Calculated properties

Ca4SbNTe (Cmcm) was studied in r²SCAN+rVV10, where its energy offset between the first and second valence bands equals 0.00 eV.
GaNa2KO3 (Pnma) was studied in r2SCAN, where its energy offset between the first and second valence bands equals 0.00 eV.
Within r2SCAN, WIn6O12 (R-3) is found to have an energy offset between the first and second valence bands of 0.01 eV.
ThAu2Na2Te4 (C2/m) was studied in r²SCAN+rVV10, where its energy offset between the first and second valence bands equals 0.65 eV.
Ti3TeO8 (P1) was studied in r2SCAN, where its energy offset between the first and second valence bands equals 0.58 eV.
Within r²SCAN+rVV10, Sr11P10 (Immm) is found to have an energy offset between the first and second valence bands of 0.36 eV.
C4HClN2S2 (P21/c) was studied in r²SCAN+rVV10, where its energy offset between the first and second valence bands equals 0.00 eV.
Cs2Pb2TeS2 (C2/m) was studied in r²SCAN+rVV10, where its energy offset between the first and second valence bands equals 0.21 eV.
Within r2SCAN, PdCa2O3 (Immm) is found to have an energy offset between the first and second valence bands of 0.35 eV.
Within r2SCAN, CsAlTiO4 (Imm2) is found to have an energy offset between the first and second valence bands of 0.02 eV.
Cs3BP2 (C2/c) was studied in r²SCAN+rVV10, where its energy offset between the first and second valence bands equals 0.00 eV.
Within r²SCAN+rVV10, Ag2LiCsBr4 (I222) is found to have an energy offset between the first and second valence bands of 1.30 eV.